DFT-r2SCAN predicts that Ag2ZnF4 (Pbam, #55) has a B/G ratio of 3.70, a longitudinal wave velocity of 3.81 km/s, a transverse wave speed c_T of 1.70 km/s, a mean sound velocity v_m of 1.92 km/s, a Debye temperature θ_D of 242 K and a minimum lattice thermal conductivity κ_min of 0.72 W/(m·K). r2SCAN shifted to the HSE06 gap gives Na2Rh2GeO6 (C2/m) a threshold energy for direct absorption of 1 per micrometer of 3.90 eV, a theoretical blueshift of the absorption onset from the bandgap of 0.12 eV, a threshold energy for direct absorption of 10 per micrometer of 4.30 eV, a direct contribution to the absorption coefficient at 589 nm of 0.00 per μm and an ideal solar conversion efficiency of a 0.5 micron thick PV cell without phonon-assisted absorption of 0.1 %. r2SCAN+rVV10 predicts that C10H9CuN3O6PV (P-1, #2) has a μ_0M_s of 0.038 T. r2SCAN+rVV10 shifted to the HSE06 gap predicts that Na2Mg(SO3)2·2H2O (P-1, #2) has a refractive index n (λ → ∞) of 1.58, an ε_∞ of 2.49, an optical constant n at 589 nm of 1.59, an optical birefringence (λ → ∞) of 0.098, a birefringence Δn at 589 nm of 0.102 and an Abbe's number of 56. DFT-r2SCAN gives Pd4Pt5Sn4 (I4/m, #87) an interband contribution to ε_2 at 0.5 eV of 60, an interband contribution to ε_2 at 0.75 eV of 44, an interband contribution to ε_2 at 1 eV of 38, an interband contribution to ε_2 at 1.25 eV of 33, an interband contribution to ε_2 at 1.5 eV of 29 and an interband contribution to ε_2 at 2 eV of 18. r2SCAN+rVV10 predicts that CdClF (R-3m, #166) has a formation energy relative to the convex hull of 4 meV atom⁻¹, a cohesive energy per atom of 3.15 eV/atom and a calculated density of 4.93 g/cc. DFT-r2SCAN predicts that Rb5P3O10 (C2/c, #15) has a theoretical band gap E_g of 4.8 eV. DFT-r2SCAN gives Ca3Si5 (Fdd2, #43) a formation energy from the elements of -0.4 eV/atom.